DFT results

Within DFT (r2SCAN), the (110) MnNi4Be3 surface (space group P4/mmm) is found to have an E_surf of 2.52 J/m2. the (01-12) Rh2H3 surface (space group R-3c) was studied in DFT (r2SCAN), where its E_surf equals 0.89 J/m2. Within r2SCAN+D4, the (11-20) PtSeS surface (space group R3m) is found to have an E_surf of 1.30 J/m2. the (010) Ag2PdPtS4 surface (space group Cmmm) was studied in DFT (r2SCAN) (remark: may be polar), where its E_surf equals 0.63 J/m2. Within DFT (r2SCAN), the (001) surface of Sr8Ti8N15 (space group P-4m2) is found to have an E_surf of 0.73 J/m2. the (001) CaCu2Ga8 surface (space group I4/mmm) was studied in DFT (r2SCAN), where its E_surf equals 0.93 J/m2. Within DFT (r2SCAN), the (01-1) Mg2AsI6F surface (space group P-1) is found to have an E_surf of 0.08 J/m2. Within DFT (r2SCAN), the (101) Be7SiN6 surface (space group Pmm2) is found to have an E_surf of 1.80 J/m2. Within DFT (r2SCAN), the (001) surface of AlTaO4 (space group Pbcn) is found to have an E_surf of 1.34 J/m2. the (01-15) HfZrOsPdSb2 surface (space group R3m) was studied in DFT (PBEsol) (remark: may be polar), where its E_surf equals 1.79 J/m2. the (010) Rb2SnTe4 surface (space group C2/m) was studied in r2SCAN+rVV10, where its E_surf equals 0.17 J/m2. Within DFT (r2SCAN), the (301) CdSe surface (space group P4_2/mnm) is found to have an E_surf of 0.30 J/m2. Within r2SCAN+rVV10, the (1-11) Cs2TlSb7 surface (space group P-1) is found to have an E_surf of 0.20 J/m2. The (001) surface of Sr4Ti4N7 (space group P-42m) was studied in DFT (r2SCAN), where its E_surf equals 0.71 J/m2. Within DFT (r2SCAN), the (10-10) surface of Sc4AsSe3 (space group P63/mmc) is found to have an E_surf of 0.86 J/m2. Within DFT (r2SCAN), the (201) MgF2 surface (space group Pa-3) is found to have an E_surf of 0.85 J/m2.